Simulation summary

Ba4SrAg (No. 15) | r²SCAN | mean Bader charge (Ba): 0.54 e | mean Bader charge (Sr): -0.72 e | mean Bader charge (Ag): -1.46 e
SrLa2Se4 (Fd-3m) | r²SCAN+rVV10 shifted to the HSE06 gap | refractive index at long wavelengths: 2.25 | electronic permittivity: 5.07 | refractive index at 589 nm: 2.39 | Abbe number: 11 | onset of direct absorption at 1 per μm: 3.29 eV | computed onset above band gap: 0.21 eV
MnAlGe (Cm) | r²SCAN | mean spins with what they induce (Mn): 2.43 μB
Ba3Zn2Ge4 (No. 12) | r²SCAN (remark: metallic, and in good metals electrons carry most of the heat) | bulk over shear modulus: 1.32 | longitudinal sound speed: 4.12 km/s | transverse sound speed: 2.53 km/s | mean sound speed: 2.80 km/s | Debye temperature: 276 K | minimum lattice thermal conductivity: 0.56 W/(m K)